| Compound | Space group | Functional | Remark | Formation energy [eV atom⁻¹] |
|---|---|---|---|---|
| B7PSb6 | I-4m2 | DFT-PBEsol | - | 0.3 |
| Cs4AgAuPAs | Cm | DFT-PBEsol | - | -0.4 |
| W3As4 | I4/mmm | SevenNet-0 (machine-learned potential) | doubtful: it relaxed to a cell whose proportions differ from the given one's by over 8% | 0.0 |
| Ta4AlC2As | P-6m2 | DFT-r2SCAN | - | -0.6 |